Crystal & Space group & System & Functional & Remark & Result \\
\hline
RbMnAs & P4/nmm & - & r2SCAN meta-GGA & - & antiferromagnetic ordering temperature 333 K; largest spin-wave velocity 31 km s⁻¹ \\
1T-HfSe2 & P-3m1 & Nb on Hf's site & HSE06 hybrid DFT & - & donor level (+/0) above E_v 0.41 eV; donor level (+/0) below E_c 0.77 eV; acceptor level (0/-) above E_v 0.86 eV; acceptor level (0/-) below E_c 0.32 eV \\
Al3 Au4 Y1 & P4/mmm & recoil-free γ-ray resonance absorption by gold-197 & r2SCAN meta-GGA & - & quadrupole splitting ΔE_Q of Au -0.93 mm/s; V_zz(Au) -8.64 ×10²¹ V/m²; asymmetry parameter η of the Au EFG tensor 0.32 \\
Ir1 La2 Zn2 & C2/m & recoil-free γ-ray resonance absorption by iridium-193 & r2SCAN meta-GGA & - & quadrupole splitting ΔE_Q of Ir -6.03 mm/s; V_zz(Ir) -37.7 ×10²¹ V/m²; asymmetry parameter η of the Ir EFG tensor 0.47 \\
Ge5Si11 & Cm & Si vacancy, site 2a at 1.0 0 0.5 & DD-RSH-CAM & further charges may be stable & acceptor level (0/-) above E_v 0.50 eV; acceptor level (0/-) below E_c 0.48 eV \\
Pd2PtAu9 & P4/mmm & - & r2SCAN meta-GGA & - & V_zz(Pt) 0.32 ×10²¹ V/m²; asymmetry parameter η of the Pt EFG tensor 0.00 \\
CuAu-ordered GaAlN₂ & P4̄m2 & - & r2SCAN meta-GGA & signs depend on the cell's orientation & Pockels coefficient r51 -0.31 pm/V; Pockels coefficient r13 -0.24 pm/V \\
Lu(OH)2Cl & P21/m & at 300 K & r2SCAN+rVV10 & - & 90% thermal conductivity accumulation frequency at 100 nm grain size 199 cm⁻¹ \\